First-principles data

| crystal | space group | case | functional | remark | result |
|---|---|---|---|---|---|
| α-cristobalite SiO2(101) with 4.9 single silanols per nm² | - | band of the free O-H stretch of hydrogen-bonded OH2 bonded to La (one mode per cell) at the reacting site after the step La-O-H* + Hf(NMe2)4 → La-O-Hf(NMe2)3* + HNMe2 (earlier: LaCp3 binds at O-H and loses Cp as CpH, then H2O replaces the grafted group's Cp with OH, releasing CpH (twice)), 1.6 nm² cell | PBEsol | not checked against measurements; another conformer than in r2SCAN+rVV10; other bonds also changed, which the equation doesn't show; the product may have lower forms; rough, from few k-points | total in-plane IR intensity per cell (both components added) 51 km/mol |
| Zr_i in amorphous W50Si20N30 | - | relaxed from the largest voids, mean over sites | r²SCAN | a learned potential made the glass | electrons lost by Zr at the lowest-barrier hop's transition state (Bader analysis) 1.78 e; Zr Bader volume in the transition state for the lowest-barrier migration hop 12.9 Å³; magnetic moment of Zr at the easiest hop's saddle 0 μ_B; Zr nearest-neighbor distance in the transition state of the easiest hop 2.11 angstrom |
| baddeleyite (ZrO2) | - | Al-on-Zr substitution neighboring a C-on-O substitution, charge +2, spin 1/2, on the O site with 3 Zr at a mean 2.09 Å, about C1 symmetry, nucleus: Zr with 7 O at 2.08 to 2.30 Å, 3.21 Å from the atom with the most spin | HSE06 | the isotropic part lacks core polarization | axial hyperfine parameter b of ⁹¹Zr (defined by A∥ = a + 2b) -2.48 MHz |
| cubic Y2O3 | Ia-3 | Ca on Y's site next to Hf on Y's site, charge -1, spin 1/2, on the Y site with 6 O at a mean 2.28 Å and the Y site with 6 O at a mean 2.28 Å, about C1 symmetry, nucleus: Y with 6 O at 2.24 to 2.39 Å, 3.8 Å from the atom with the most spin | HSE06 | - | Voronoi spin population of the atom 0.128 electrons; l = 0 projected spin population in the atom's PAW sphere 0.005 electrons; net p-electron spin within the atom's projector augmented-wave sphere 0.019 electrons; d-orbital spin population in the atom's PAW sphere 0.059 electrons; f component of the site's PAW-sphere spin magnetisation 0.004 electrons |
| V_N–H complex near the Al2O3/Al0.25Ga0.75N(0001) interface | - | 1.5 Å into the Al0.25Ga0.75N from interface 1, the Ga face, (0001), of Al0.25Ga0.75N against Al2O3 | HSE06 | one site in one model; a metastable level; the passivant doesn't stay bonded at the defect; includes a wider rearrangement of the stack; its depth differs with its charge; this method missed its lab check | E_t − E_v (+4/+3), Al0.25Ga0.75N 2.83 eV; E_t − E_v (+3/+2), Al0.25Ga0.75N 1.41 eV; E_t − E_v (+2/+1), Al0.25Ga0.75N 3.30 eV |
| reaction Co(iPr-amd)2* → Co(iPr-amd)* + iPr-amd* on Co/Si-terminated CoSi(100) precovered with 14.1 Si per nm² | - | 1.56 nm² cell, iPr-amd: N,N'-diisopropylacetamidinate | harmonic transition-state theory on RPBE//rev-vdW-DF2 | the barrier may be far too high, as the path may not begin at the reactant's lowest pose; the path may rise further; only an estimate, as no saddle converged; may be too fast, as any rise to the separated fragments isn't counted; may be bound too weakly, as this method favours another spin; the reactant is unbound in this method, so this means little | log10(k_1/s⁻¹), forward step, T = 200 °C 8.8; log10(k_1/s⁻¹), forward step, T = 300 °C 9.5; log10(k_1/s⁻¹), forward step, T = 400 °C 10.0 |
| YAG (Y3Al5O12) | Ia-3d | Bi-on-Al substitution, on the 16a site with 6 O neighbours at a mean 1.92 Å | HSE06 | spin-orbit coupling matters here, and is left out; the host's gap may be too narrow | (0/2+) CTL above the VBM 2.50 eV; (0/2+) CTL below the CBM 3.78 eV |
| amorphous oxide with a metal composition of In:Ga:Zn = 1:4:1 | - | In atom (neighbours O at 2.12, 2.13, 2.16 and 2.27 Å; H at 1.77 Å; nearest metal Ga at 3.17 Å; 1.77 Å from the defect) at an O vacancy holding two H (charge 0; as two H on metals; the missing O was bonded to 1 In, 1 Ga and 1 Zn; nearest metals Ga at 1.7 Å, Zn at 2.1 Å, In at 2.3 Å, Ga at 3.3 Å and Ga at 3.7 Å) | HSE06 on r²SCAN geometries | such values missed their lab check, which had only other elements; a learned potential made the glass | ¹¹⁵In quadrupolar coupling constant C_Q 336 MHz; electric field gradient asymmetry parameter 0.68 |
| surface reaction HCOOH* → COOH* + H* over Ru(0001) in the presence of 2.5 adsorbed acac groups per nm² | - | 1.59 nm² cell, acac: acetylacetonate | harmonic transition-state theory on r²SCAN+rVV10//rev-vdW-DF2 | the same calculation in rev-vdW-DF2 missed its lab check on clean surfaces' barriers; the saddle is mainly another motion than the bond's breaking | log10(k_1/s⁻¹), forward step, T = 200 °C 12.1; log10(k_1/s⁻¹), forward step, T = 300 °C 12.3; log10(k_1/s⁻¹), forward step, T = 400 °C 12.4; 300 °C reverse rate constant per site at unit coverages, log10(k/s⁻¹) 3.7 |
| Hf-substituted α-Ga2O3 (R-3c) ([Hf] = 2.6×10²¹ cm⁻³, 6.25% of Ga sites) | - | periodic array of neutral dopants, at the undoped r2SCAN lattice, no spin-orbit coupling | HSE06 on r²SCAN geometries | this method missed its lab check | m*_opt ∥ c (undoped host, rigid bands, same n) 0.538 m_0; m_opt,⊥c (undoped host, RBA, matched electron concentration) 0.501 m_0 |
| a-InZnO (In:Zn = 2:1) | - | O atom (bonded to 3 In and 1 Zn; 3.33 Å from the defect) at an O vacancy with one H 3.8 Å away (charge -1; as H on metal; the missing O was bonded to 3 In and 1 Zn; the metals nearest to the vacant site are Zn at 1.8 Å, In at 1.8 Å, In at 2.2 Å, Zn at 2.9 Å and In at 3.2 Å) | r²SCAN | such values missed their lab check; a learned potential made the glass; it may ionize in a larger cell; metals trap two of the electrons, and in HSE06 such forms are almost never as stable as charge +1 | ¹⁷O NMR quadrupolar coupling parameter C_Q 2.45 MHz; electric field gradient asymmetry parameter 0.86 |
| pristine Mo(110) | - | band of the antisymmetric C-H stretch of CH3 bonded to N (2 modes per cell) at the reacting site before the step NMe2* → NMe* + CH3* (earlier: NMe2 is adsorbed alone), 1.1 nm² cell | r²SCAN+rVV10 | such values missed their lab check in r2SCAN+rVV10 | harmonic wavenumber of the lowest mode in the band 3024 1/cm; ν̃_harm of the band's highest-wavenumber component 3029 1/cm |